Simulation summary

Crystal  Space group  Theory  Remark  Energy relative to the composition-weighted average of CsI2F and CsBr2F in their P4/mmm forms [meV/atom]
Cs2IBr3F2  I4mm  HISS  doubtful: it includes the strain energy of another functional's geometry  -25.35
Cs2I3BrF2  I4mm  HISS  doubtful: it includes the strain energy of another functional's geometry  -26.42